Computed values

Li4GeO4 (Cmcm) was studied in LDA (remark: doubtful: it includes the strain energy of another functional's geometry), where its formation enthalpy equals -2.2 eV atom⁻¹.

Within PET-OMat-S (machine-learned potential), CaAg2Ga (R-3m) is found to have a formation enthalpy of -0.3 eV atom⁻¹.

Within GGA-PBEsol, Ba₂PtPdGa₆ (R3̄m, #166) is found to have a formation enthalpy of -0.6 eV atom⁻¹.

Within r2SCAN+D3(BJ), NbVS4 (C2/m) is found to have a formation enthalpy of -1.2 eV atom⁻¹.

ordered Zr₀.₅Ti₀.₅N (P3̄m1, #164) was studied in TM (remark: doubtful: it includes the strain energy of another functional's geometry), where its formation enthalpy equals -1.8 eV atom⁻¹.

Measurements on MgGa2 (phase not stated) find a formation enthalpy of -27.72 kJ/mol (derived from measured fusion and liquid mixing enthalpies, fusion and mixing calorimetry). MgGa₂ (P6₃/mmc, #194) was studied in r²SCAN, where its formation enthalpy equals -0.2 eV atom⁻¹.

Hg₂ZnSeTe₂ (Cm, #8) was studied in GGA-PBEsol, where its formation enthalpy equals -0.3 eV atom⁻¹.

CaZn₂AlSi (I4̄m2, #119) was studied in r²SCAN, where its formation enthalpy equals -0.3 eV atom⁻¹.

Within r²SCAN, ordered PbSe₀.₆Te₀.₄ (Immm, #71) is found to have a formation enthalpy of -0.6 eV atom⁻¹.

Cs2PbCl2Br2 (I4/mmm) was studied in GGA-PBEsol, where its formation enthalpy equals -1.6 eV atom⁻¹.

BaIr₂PdGa₄ (R3̄m, #166) was studied in HSE06 (remark: doubtful: it includes the strain energy of another functional's geometry), where its formation enthalpy equals -0.6 eV atom⁻¹.

Within r²SCAN, VNbO4 (C2/m) is found to have a formation enthalpy of -2.9 eV atom⁻¹.

Ca₄PdIn (C2/c, #15) was studied in HSE06 (remark: doubtful: it includes the strain energy of another functional's geometry), where its formation enthalpy equals -0.5 eV atom⁻¹.

Within r²SCAN, Cr2AsPS8 (Cm) (remark: doubtful: it includes the strain energy of another functional's geometry) is found to have a formation enthalpy of -0.5 eV atom⁻¹.

Ru₄Co₉Cu (P3m1, #156) was studied in r²SCAN (remark: doubtful: it includes the strain energy of another functional's geometry), where its formation enthalpy equals 0.2 eV atom⁻¹.

Within AM05, NaCu₄Se₄ (P3̄m1, #164) (remark: doubtful: it includes the strain energy of another functional's geometry) is found to have a formation enthalpy of -0.3 eV atom⁻¹.

Pb₄CdSTe₄ (R3̄m, #166) was studied in LDA (remark: doubtful: it includes the strain energy of another functional's geometry), where its formation enthalpy equals -0.4 eV atom⁻¹.

Within OFR2, MoRu₂Si (P4/mmm, #123) (remark: doubtful: it includes the strain energy of another functional's geometry) is found to have a formation enthalpy of -0.3 eV atom⁻¹.

MgCd₂Cl₆ (C2/m, #12) was studied in rVV10, where its formation enthalpy equals -1.5 eV atom⁻¹.

Within HSE06, HfCo₂P₂ (P3̄m1, #164) (remark: doubtful: it includes the strain energy of another functional's geometry) is found to have a formation enthalpy of -0.7 eV atom⁻¹.

Within PET-OMat-S (machine-learned potential), Mn₃Co₂ (C2/c, #15) is found to have a formation enthalpy of 0.0 eV atom⁻¹.

W2Mo4RuIr (Pmmm) was studied in PET-OMat-S (machine-learned potential), where its formation enthalpy equals 0.0 eV atom⁻¹.

Within LDA, Sc₂Ni₆B (Fm3̄m, #225) (remark: doubtful: it includes the strain energy of another functional's geometry) is found to have a formation enthalpy of -0.6 eV atom⁻¹.

Ni2Cu7 (P-62m) was studied in r²SCAN, where its formation enthalpy equals 0.1 eV atom⁻¹.